DFT-r2SCAN run on triclinic KSnO₂ in P1̄ finished: modulus of rigidity = 20 GPa, elastic modulus (E) = 51 GPa
r²SCANh run on triclinic ordered In₀.₂₅Ga₁.₇₅O₃ in P1̄ finished: calculated E_gap = 3.78 eV
DFT-r2SCAN run on Pb in Fm-3m, (100) surface finished: E_surf = 0.31 J m-2 [observed: Pb (Fm-3m): mean surface energy 0.56 J/m² (generally measured just below the melting point)]
r²SCAN+rVV10 run on monoclinic CsK(OH)₂ in P2₁ finished: incompressibility = 27 GPa